Formula, Space group, System, Functional, E_vac − E_CBM [eV]
rhombohedral InGaZnO4, R3m, "(11-20)-oriented surface, film thickness 8.3 Å", HSE06 hybrid DFT, 4.20